Simulation summary

Crystal & Case & Functional & Remark & Result \\
\hline
amorphous SiO2 bearing F, in a rearranged configuration & one impact of a neutral 25 eV Ar atom, incidence normal to the surface, impact site 0.1 Å from the uppermost Si atom, passing 0.89 Å from F sitting 0.8 Å above the top and 0.10 Å from Si sitting 0.4 Å below the top, target at 0 K, depths relative to the host's topmost atom, positive down & r2SCAN molecular dynamics & one trajectory, not a mean; a learned potential made the glass & kinetic energy of the slab (at 1.2 fs) 0.00 eV; kinetic energy of the slab (at 7.1 fs) 0.00 eV; kinetic energy of the slab (at 13.1 fs) 0.05 eV; kinetic energy of the slab (at 19.5 fs) 2.36 eV; kinetic energy of the slab (at 21 fs) 4.04 eV; kinetic energy of the slab (at 28.3 fs) 11.34 eV \\
Si0.5Ge0.5(100)-(2×1), with one Cl on each dimer atom & one impact of a neutral 50 eV Ar atom, incident along the normal, aimed at a point 0.1 Å from the highest Si atom, on a line that passes 0.64 Å from Cl 1.9 Å above the top and 0.10 Å from Si at the top, slab at 0 K, depths below the host's highest atom, negative above it & r2SCAN molecular dynamics & one trajectory, not a mean & kinetic energy of the slab (at 599.2 fs) 7.62 eV \\
pristine Cu(100) & one impact of a neutral 25 eV Ar atom, normally incident, aimed 0.95 Å from one top-layer Cu atom and 1.75 Å from another, substrate temperature 0 K, depths relative to the highest substrate atom, negative above it & r2SCAN molecular dynamics & one trajectory, not a mean & kinetic energy of the slab (at 195.4 fs) 5.70 eV \\
WS2 monolayer & one impact of a neutral 15 eV Ar atom, normal incidence, aimed 0.1 Å from the highest W atom, path passing 1.77 Å from one top S and 1.80 Å from another, slab at 0 K, depth below the host's highest atom (negative above) & r2SCAN molecular dynamics & one trajectory, not a mean & kinetic energy of the slab (at 1.3 fs) 0.00 eV; kinetic energy of the slab (at 8.9 fs) 0.00 eV; kinetic energy of the slab (at 16.7 fs) 0.02 eV; kinetic energy of the slab (at 25.2 fs) 0.31 eV; kinetic energy of the slab (at 31.6 fs) 1.36 eV; kinetic energy of the slab (at 50.4 fs) 3.06 eV \\
MoS2 monolayer & one impact of a neutral 25 eV Cl atom, normally incident, aimed 1.44 Å from one top-layer S atom and 1.89 Å from another, substrate temperature 0 K, depths relative to the highest substrate atom, negative above it & r2SCAN molecular dynamics & the total energy wasn't well conserved; one trajectory, not a mean & kinetic energy of the slab (at 29.9 fs) 3.99 eV; kinetic energy of the slab (at 39.3 fs) 6.10 eV; kinetic energy of the slab (at 182.4 fs) 7.15 eV; kinetic energy of the slab (at 322 fs) 10.64 eV; kinetic energy of the slab (at 489.9 fs) 11.69 eV; kinetic energy of the slab (at 700.2 fs) 8.59 eV \\
Br-terminated Si(100)-(2×1) (one Br per dimer atom) & one impact of a neutral 5 eV F atom, perpendicular incidence, target point 0.1 Å from the highest Si, line 0.77 Å from Br lying 2.1 Å above the top and 0.10 Å from Si lying at the top, substrate at 0 K, depth zero at the host's highest atom and negative above it & r2SCAN molecular dynamics & one trajectory, not a mean & kinetic energy of the slab (at 51.2 fs) 2.06 eV; kinetic energy of the slab (at 62 fs) 2.03 eV; kinetic energy of the slab (at 73.6 fs) 2.08 eV; kinetic energy of the slab (at 85.1 fs) 2.07 eV; kinetic energy of the slab (at 107.8 fs) 1.75 eV; kinetic energy of the slab (at 119.3 fs) 1.55 eV \\
bare TiN(100) & one impact of a neutral 25 eV Ar atom, incident along the normal, aimed at a point 0.1 Å from the middle of the widest gap between the top atoms, on a line that passes 1.40 Å from N at the top and 1.58 Å from N at the top, slab at 0 K, depths below the host's highest atom, negative above it & r2SCAN molecular dynamics & one trajectory, not a mean & kinetic energy of the slab (at 204.4 fs) 8.15 eV; kinetic energy of the slab (at 246.3 fs) 7.19 eV \\
initially bare W(110) after adding 14.2 F per nm² & one impact of a neutral 15 eV Ar atom, incident along the normal, on a line that passes 1.68 Å from F 1.6 Å above the top and 1.37 Å from F 1.3 Å above the top, slab temperature 0 K, depth below the host's uppermost atom (above it counts as negative) & r2SCAN molecular dynamics & one trajectory, not a mean & kinetic energy of the slab (at 296.2 fs) 4.18 eV \\
GaN(0001), with three Cl for every four top Ga atoms & one impact of a neutral 35 eV Ar atom, incident along the normal, aimed at a point 0.1 Å from the middle of the widest gap between the top atoms, on a line that passes 0.89 Å from Ga 0.1 Å below the top and 0.96 Å from N 0.7 Å below the top, slab at 0 K, depths below the host's highest atom, negative above it & r2SCAN molecular dynamics & one trajectory, not a mean & kinetic energy of the slab (at 512.9 fs) 8.30 eV \\
freestanding graphene & one impact of a neutral 15 eV Ar atom, impact along the surface normal, target point offset 0.1 Å from the center of the largest top-layer opening, initial lateral distances 1.32 and 1.36 Å to top C atoms, substrate temperature 0 K, depths referenced to the highest host atom, positive inward & r2SCAN molecular dynamics & one trajectory, not a mean & kinetic energy of the slab (at 1.3 fs) 0.00 eV; kinetic energy of the slab (at 9 fs) 0.00 eV; kinetic energy of the slab (at 16.9 fs) 0.15 eV; kinetic energy of the slab (at 27.4 fs) 3.15 eV; kinetic energy of the slab (at 32.5 fs) 5.85 eV; kinetic energy of the slab (at 63.7 fs) 6.68 eV \\
Cl-terminated Ge(100)-(2×1) (one Cl per dimer atom) & one impact of a neutral 25 eV Ar atom, along the normal, straight-in line passing 0.71 Å from Ge (z = −2.6 Å) and 1.29 Å from Ge (z = −4.0 Å), z from the top, slab at 0 K, depth convention positive below the host's highest atom & r2SCAN molecular dynamics & one trajectory, not a mean & kinetic energy of the slab (at 37.6 fs) 0.82 eV; kinetic energy of the slab (at 43.7 fs) 0.89 eV; kinetic energy of the slab (at 61.6 fs) 5.22 eV; kinetic energy of the slab (at 120.4 fs) 11.17 eV; kinetic energy of the slab (at 174.4 fs) 5.68 eV; kinetic energy of the slab (at 228.4 fs) 3.81 eV \\